Task: estimate the PBEsol result for LaMo2N6Y (No. 6).
Answer: atomic volume 15.8 A^3/atom

Task: estimate the optB88-vdW result for YLuH4 (P4/mmm) (1 + 1 superlattice).
Answer: enthalpy of formation -0.76 eV per atom

Q: What does r²SCAN give for BBiS4Sr (No. 12) (-1.2% biaxial strain parallel to (100))?
A: The ΔE vs. the undeformed cell is 1.744 meV atom⁻¹ and the average in-plane normal stress (+ tensile, − compressive) is -1.007 GPa.

Q: What does LDA give for S2Te2VW (No. 156) (lattice parameters set to NbWS2Te2 values)?
A: The net magnetic moment μ is 0.10 μB per atom.